Calculated properties

Q: What does HISS give for As on In's site near the interface of HfO2 on In-terminated InAs(001) (6.7 Å into the InAs from interface 2, the lower cation-terminated (001) face of InAs against HfO2, at a site bonded to 4 As) (remark: one site in one model; one charge is only metastable; the same calculation in HSE06 missed its lab check)?
A: The ε(+1/0) − E$_{VBM}$, InAs is 0.74 eV.

Q: What does HISS give for a near-interface arsenic vacancy in the Al$_2$O$_3$/In-terminated InAs(001) stack (8.2 Å into the InAs from interface 2, the lower cation-terminated (001) face of InAs against Al2O3, at a site bonded to 4 In) (remark: one site in one model; a metastable level in HSE06; the same calculation in HSE06 missed its lab check)?
A: The ε(+3/+2) − E$_{VBM}$, InAs is 0.42 eV.